Computed values

According to r²SCAN, As on Be's site in wurtzite BeO [P63mc] has a nearest-neighbour As–Be distance, charge state -5 of 2.17 angstrom and an arsenic displacement from the lattice site in the -5 charge state of 0.35 angstrom.